First-principles data

When the elementary step BH3* → BH2* + H* on Cl-covered Mo(110) with 5.3 preadsorbed Cl atoms per nm² (simulation cell of 1.12 nm² in the surface plane) is calculated with rev-vdW-DF2, the B-H distance in the transition state (breaking bond) is 1.80 Å, the magnitude of the transition state's imaginary frequency (rigid slab) is 628 cm-1, the net Bader charge on the adsorbate in the transition state is -0.84 e and the zero-point correction to the forward barrier is -0.08 eV.